Simulation summary

Within HSE, an N vacancy with added F near the interface of Al2O3 on Al0.25Ga0.75N(0001) (4.0 Å into the Al0.25Ga0.75N from interface 1, the Ga face, (0001), of Al0.25Ga0.75N against Al2O3) (remark: one site in one model) is found to have a total spin moment in charge state +2 of 0.00 Bohr magnetons, a length of the shortest bond formed by the F atom, with Al, charge state +2 of 1.940 angstrom and an intrinsic atomic orbital (IAO) partial charge of F in charge state +2 of -0.47 e.
The reaction Ti(NMe2)4 → Ti(NMe2)3* + NMe2* (dissociative adsorption) on InAs(110) clean surface (1.57 nm² surface cell) was studied in HSE06-D3(BJ)//r²SCAN+rVV10 (remark: not checked against measurements), where its energy of adsorption before reaction, with negative values for bound states equals -1.51 eV and its energy of reaction, from isolated reactants to product equals -1.22 eV.
The band of the Hf-N stretch of N bonded to two C and Hf (mixed with the rock of CH3 bonded to N; the higher in wavenumber of 2 such; one mode per cell) at the reacting site after the step Hf(NMe2)4 → Hf(NMe2)3* + NMe2* on Ru(0001) with a (2×2) O adlayer at quarter-monolayer coverage in hcp hollows (cell area 1.0 nm²) was studied in rev-vdW-DF2 (remark: the product may have lower forms), where its average length of the bonds undergoing the stretching vibration equals 2.066 angstrom.
The Pt(i) defect in ordered Mg0.125Zn0.875Se (space group F-43m) (atomically ordered alloy) was studied in DD-RSH-CAM (remark: a lower state may be missing; this method missed its lab check), where its q_max (stable charge states) equals 2 e and its lowest stable charge state equals 0.00 e.
Within r²SCAN with HSE06 band edges, interstitial Cl in rutile TiO2 (space group P42/mnm) (in the growth that favours it most, with chemical potentials relative to the elements of -1.2 eV for Cl) (remark: a lower state may be missing; not checked against measurements) is found to have a ΔE_f(q = +4) with the Fermi energy at the VBM of 0.38 eV and a ΔE_f(q = +3) with the Fermi energy at the VBM of 1.20 eV.
a shorted capacitor of tetragonal (P4mm) PbZr0.5Ti0.5O3 (001) between Ir(001) electrodes (16 cation planes thick, ending in (Zr,Ti)O2 below and PbO above, ordered alloy, fcc Ir strained to fit the film, abrupt single-domain model, at the bottom electrode) was studied in r²SCAN+rVV10 (remark: this method missed its lab check; a band edge is near the Fermi level in r2SCAN+rVV10, so carriers may spill into the film; includes any change in the interface's bonding), where its ferroelectric modulation of the electron barrier height (polarisation away from minus towards the electrode) equals 0.98 eV and its effective screening length equals 0.054 angstrom.
An O atom (bonded to 4 Ga; 2.34 Å from the defect) at an O vacancy (charge 0; the missing O was bonded to 3 Ga; nearest metals Ga at 1.4 Å, Ga at 1.7 Å, Ga at 2.5 Å, Ga at 3.3 Å and Ga at 3.4 Å) in a-Ga2O3 was studied in r²SCAN (remark: not checked against measurements; a learned potential made the glass; with the core hole its sign may differ), where its initial-state O 1s core-level binding energy shift relative to the O average in the defect-free film equals 0.38 eV and its change in the atom's initial-state O 1s binding energy on introducing the defect equals 0.17 eV.
Within HSE06 on r²SCAN geometries, an O atom (bonded to 3 In and 1 Zn; 3.65 Å from the defect) at an O vacancy with one H 4.1 Å away (charge -1; as H on metal; the missing O was bonded to 3 In and 1 Ga; the metals nearest to the vacant site are In at 1.6 Å, In at 1.7 Å, In at 2.5 Å, In at 3.3 Å and In at 3.4 Å) in amorphous In-Ga-Zn-O (In:Ga:Zn = 4:1:1) (remark: such values missed their lab check; a learned potential made the glass; it may ionize in a larger cell; metals trap two of the electrons, and in HSE06 such forms are almost never as stable as charge +1) is found to have a ¹⁷O quadrupole coupling C_Q (eQV_zz/h) of 2.69 MHz.
A nearest-neighbor V(Ge)–Sb(Ge) pair in diamond-cubic Ge (at the measured lattice, charge -1, spin 1, about C3v symmetry, nucleus: Ge with 4 Ge at 2.45 to 2.48 Å, 4.26 Å from the atom with the most spin, mean of 6 alike) was studied in HSE (remark: the ground state is unsure; probably depends on the cell's size), where its spin density integrated over the atom's Voronoi cell equals 0.036 electrons, its N_s↑ − N_s↓ in the atom's PAW sphere equals 0.002 electrons, its site-projected net spin of p character (PAW sphere) equals 0.021 electrons and its d contribution to the site's PAW-sphere spin magnetisation equals 0.001 electrons.
The recoil ejection of Cl from the surface of H-terminated Si(110) (one H per surface Si) after addition of 0.8 HCl per nm² (Cl coordinated to 1 Si of the surface, topmost atom 0.85 Å higher, Cl kicked straight out along the normal, lateral cell area 1.25 nm², 0 K) was studied in r²SCAN molecular dynamics (remark: this method missed its lab check on differences between elements' cohesive energies; from the kinematics of one elastic head-on hit from behind, so not a sputtering threshold), where its minimum He ion energy needed to transfer the threshold recoil energy equals 13.8 eV, its minimum Ne ion energy needed to transfer the threshold recoil energy equals 5.46 eV, its minimum Ar ion energy needed to transfer the threshold recoil energy equals 5.06 eV, its minimum Kr ion energy needed to transfer the threshold recoil energy equals 6.04 eV, its minimum Xe ion energy needed to transfer the threshold recoil energy equals 7.54 eV and its electron energy E_e required to produce the threshold recoil in a head-on elastic collision equals 75.9 keV.
Mo((CH3)3CN)2(NH3)* ⟶ Mo((CH3)3CN)2* + NH3* at the Mo/N-terminated β-phase Mo2N(001) surface was studied in r²SCAN+rVV10//rev-vdW-DF2 (remark: the same calculation in rev-vdW-DF2 missed its lab check; the program warned about an electronic state), where its activation energy (E_a) relative to the adsorbed reactant state equals 0.26 eV.
Within GGA-PBEsol, Li interstitial migration in rhombohedral perovskite AlLaO3 (path: the lowest for long-range travel, charge +1) (remark: rough, as the host's stress is far from linear; depends on the cell's size; not checked against measurements) is found to have a minimum eigenvalue of ΔP_ij = P_ij(saddle) − ⟨P_ij(ground state)⟩, averaged over orientations, P being the elastic dipole tensor (positive for expansion) of -8.1 eV, an intermediate principal component of the activation elastic dipole, saddle point minus orientation-averaged ground state (positive if it expands the crystal) of -4.7 eV and a maximum eigenvalue of the elastic dipole difference P_saddle − ⟨P_gs⟩, with ⟨ ⟩ the average over orientations (positive = expansive) of 20.4 eV.